DFT results

[HSE06] 4H-SiC (space group P63mc), titanium-chlorine pair (Ti_Si–Cl_C), 4H polytype, charge +1, spin 1, on the quasi-cubic site of C and the quasi-cubic site of Si, about Cs symmetry, nucleus: Si with 4 C at 1.88 to 1.90 Å, 5.68 Å from the atom with the most spin (remark: the ground state is unsure; the isotropic part lacks core polarization): principal ²⁹Si hyperfine value (smallest in size) = -40.7 MHz, principal ²⁹Si hyperfine value (middle in size) = -40.8 MHz, principal ²⁹Si hyperfine value (largest in size) = -43.9 MHz
[RPBE//rev-vdW-DF2] Sc(N(CH3)2)3 adsorbed on Al/Sc-terminated Al3Sc(111) precovered with 3.4 CH3CH(CH2)CH3 per nm², 2.03 nm² surface supercell (remark: a rough estimate, and no saddle; the path's top lies elsewhere): energy to press the molecule through the layer, relative to the gas = 4.57 eV